First-principles data

Within B3LYP-D4/C-PCM, TS2 (GaCl₂(H₂O)-NHGa(OH)₂(H₂O) + HCl, Ga–N cleavage, GaN cluster model, aq.) (3 further explicit waters, etchant at 1 mol/L, its parts already together, a path on which the metal first binds the new group; at this point: Ga-N breaks) is found to have a Ga-N distance (bond to the leaving group) of 3.190 Å and a magnitude of the imaginary frequency of 67 cm-1.